First-principles data

amorphous InGaZnO4 of low density (5.24 g/cm³), O atom (bonded to 2 In and 1 Zn; 3.52 Å from the defect) at an O vacancy holding two H (charge +2; as one H on metal and a hydroxyl; the missing O was bonded to 2 Ga and 1 Zn; nearest metals Ga at 1.9 Å, Ga at 1.9 Å, Zn at 2.6 Å, In at 3.6 Å and Ga at 3.8 Å) / LAK on r2SCAN geometries (remark: such values missed their lab check; a learned potential made the glass) / quadrupole coupling C_Q of ¹⁷O 3.65 MHz